DFT results

## BaRh$_{2}$GeP (I4mm)
PBEsol results
formation energy from the elements: -0.93 eV/atom

## wolframite-type ScTaO$_{4}$ (P2/c)
GW (G0W0 from r2SCAN) results
calculated band gap: 6.03 eV

## Hf$_{2}$Ge (I4/mcm), (101) surface plane, 8.2 Å slab
HSE06 results
E$_{vac}$ − E$_{F}$: 3.56 eV

## In$_{8}$TeS$_{2}$Se$_{5}$ (Pm), sheet, 1-layer slab
HSE06+D3 results
energy of cleavage: 0.19 J m⁻²

## Sr$_{2}$CuO$_{2}$F$_{2}$ (Fmmm)
HSE06 results
calculated band gap: 0.00 eV

## La$_{2}$YRh$_{4}$Sb$_{3}$ (P$\bar{4}$m2), neutral missing Rh atom (site 2 of 3), 30 atoms per supercell, pure elements as reference
r2SCAN+D3(BJ)-ATM results
defect formation energy: 0.97 eV

## Ga$_{2}$AlN$_{3}$ (Pm), Hg-on-Al substitution (site 2 of 2), 1 in every 8 substituted
LDA results
remark: doubtful: it includes the strain energy of another functional's geometry
ΔE$_{sub}$: 6.57 eV

## SrCaAuSi$_{3}$ (Fmmm)
LDA results
near-Fermi-level density of states (DOS, window half-width ≈ 0.4 eV): 0.247 states/eV per atom